first transition state in the aqueous oxidation of the Si-Si bond of SiH2(OH)-Si(SiH3)3 (a cluster model of silicon) by H2O2, 3 further explicit waters, etchant at 1 mol/L, multistep oxidation; at this point: Si-O forms and H transfer / ωB97M-V/SMD//B3LYP-D4 / Wiberg index of the scissile Si–Si bond to the leaving group: 0.89 / partial charge on the central Si from IAO population analysis: 0.92 e / partial charge on the leaving silicon from intrinsic atomic orbital analysis: -0.24 e / Wiberg bond index of the forming Si–O bond: 0.32